Relaxed structures from a DFT study of the reaction Ru(CH3)Cp(CO)2* → Ru(cyclo[CCHCHCHCH])(CH3)(CO)2* + H* on Ru(0001) precovered with 6.3 CH3 per nm²

They can include metastable forms and reference structures, such as a clean host or a free molecule. Learned potentials proposed many of the starting structures, and made any amorphous part.

A slab (C10H30Ru100), relaxed in rev-vdW-DF2 with the first 50 atoms held:
140
Lattice="13.5531 0 0 -6.7765 11.7373 0 0 0 25" pbc="T T F"
Ru 0 1.565 6
Ru 2.711 1.565 6
Ru 5.421 1.565 6
Ru 8.132 1.565 6
Ru 10.842 1.565 6
Ru -1.355 3.912 6
Ru 1.355 3.912 6
Ru 4.066 3.912 6
Ru 6.777 3.912 6
Ru 9.487 3.912 6
Ru -2.711 6.26 6
Ru 0 6.26 6
Ru 2.711 6.26 6
Ru 5.421 6.26 6
Ru 8.132 6.26 6
Ru -4.066 8.607 6
Ru -1.355 8.607 6
Ru 1.355 8.607 6
Ru 4.066 8.607 6
Ru 6.776 8.607 6
Ru -5.421 10.955 6
Ru -2.711 10.955 6
Ru 0 10.955 6
Ru 2.711 10.955 6
Ru 5.421 10.955 6
Ru 1.355 0.782 8.138
Ru 4.066 0.782 8.138
Ru 6.777 0.782 8.138
Ru 9.487 0.782 8.138
Ru 12.198 0.782 8.138
Ru 0 3.13 8.138
Ru 2.711 3.13 8.138
Ru 5.421 3.13 8.138
Ru 8.132 3.13 8.138
Ru 10.843 3.13 8.138
Ru -1.355 5.477 8.138
Ru 1.355 5.477 8.138
Ru 4.066 5.477 8.138
Ru 6.777 5.477 8.138
Ru 9.487 5.477 8.138
Ru -2.711 7.825 8.138
Ru 0 7.825 8.138
Ru 2.711 7.825 8.138
Ru 5.421 7.825 8.138
Ru 8.132 7.825 8.138
Ru -4.066 10.172 8.138
Ru -1.355 10.172 8.138
Ru 1.355 10.172 8.138
Ru 4.066 10.172 8.138
Ru 6.777 10.172 8.138
Ru -0.006 1.558 10.27
Ru 2.717 1.552 10.285
Ru 5.435 1.557 10.265
Ru 8.134 1.561 10.259
Ru 10.841 1.579 10.279
Ru -1.366 3.913 10.284
Ru 1.356 3.92 10.257
Ru 4.075 3.906 10.258
Ru 6.77 3.897 10.266
Ru 9.499 3.902 10.268
Ru 0.007 6.242 10.271
Ru -2.708 6.276 10.26
Ru 2.7 6.254 10.286
Ru 5.419 6.281 10.261
Ru 8.139 6.266 10.256
Ru -4.061 8.614 10.262
Ru -1.375 8.612 10.264
Ru 1.375 8.617 10.269
Ru 4.07 8.604 10.273
Ru 6.76 8.603 10.28
Ru -5.419 10.958 10.271
Ru -2.719 10.962 10.27
Ru 0.01 10.972 10.275
Ru 2.713 10.955 10.268
Ru 5.42 10.951 10.276
Ru 12.151 0.742 12.344
Ru 9.499 0.758 12.346
Ru 0.027 3.131 12.329
Ru 2.666 3.113 12.324
Ru 8.129 3.151 12.336
Ru -1.381 5.505 12.347
Ru 4.105 5.457 12.338
Ru 6.827 5.5 12.309
Ru 9.446 5.451 12.315
Ru 5.409 7.824 12.332
Ru 0.009 7.875 12.28
Ru 8.129 7.868 12.344
Ru -1.336 10.139 12.32
Ru -4.082 10.159 12.349
Ru 1.316 10.171 12.347
Ru 1.347 0.823 12.354
Ru 4.113 0.792 12.372
Ru 6.72 0.818 12.385
Ru 10.864 3.137 12.406
Ru 5.363 3.193 12.361
Ru 1.379 5.538 12.378
Ru -2.688 7.76 12.379
Ru 2.739 7.78 12.369
Ru 6.816 10.139 12.357
Ru 4.077 10.182 12.355
C 8.142 4.729 14.046
C 1.323 2.354 14.061
C -5.406 9.382 14.056
C 0.044 9.424 14.054
C 4.057 11.671 14.051
H 4.475 0.795 14.34
C 5.622 0.887 14.263
C 4.781 4.158 14.25
H -1.47 5.917 14.334
C 1.847 6.435 14.285
C -2.152 6.834 14.264
H 8.051 3.674 14.429
H 4.437 5.235 14.361
H 2.447 7.403 14.386
H 9.926 0.445 14.47
H 11.722 0.448 14.5
H 1.285 1.302 14.466
H 0.411 2.87 14.461
H 9.04 5.15 14.544
H 7.273 5.298 14.462
H 8.158 8.346 14.492
H 0.145 8.432 14.53
H -4.495 9.9 14.465
H -0.899 9.866 14.462
H 7.26 9.898 14.511
H 0.889 10.051 14.46
H 4.051 10.631 14.48
H 2.186 2.842 14.562
C 10.965 3.144 14.557
H 5.843 1.824 14.79
H 4.034 3.55 14.78
H 5.711 4.152 14.837
H -3.058 6.544 14.817
H 0.913 6.63 14.833
H 5.974 0.043 14.872
H 10.068 2.635 14.946
H 11.849 2.612 14.938
H 2.439 5.699 14.851
H -1.612 7.585 14.857
H 10.989 4.163 14.966
